DFT results

## aqueous [Ce(C10H12N2O8)(H2O)2], dodecahedral, singlet, ligand bound by 2 amine N and 4 carboxyl O; ligand, in any protonation state: ethylenediaminetetraacetate
B3LYP-D4/C-PCM with 12 explicit outer waters results
mean length of the Ce–O bonds to the ligand's carboxyl donors: 2.293 Å
average Ce–N(amino) bond distance: 2.707 Å
average Ce–Ow bond distance: 2.428 Å
count of donated hydrogen bonds to outer-sphere water: 4
total number of HBs accepted from the outer solvating waters: 7

## a-SiO2 terminated by OH at an areal density of 4.1 nm⁻², band of the symmetric C-H stretch of CH2 bonded to C and N (2 modes per cell) at the reacting site after the step O-H* + SiMe3(NEt2) → O-SiMe2(NEt2)* + CH4, cell area 1.5 nm²
r2SCAN+rVV10 results
remark: not checked against measurements; one small patch, and a learned potential made the glass; the product may have lower forms
integrated IR absorption intensity per cell, polarised along the surface normal: 19 km/mol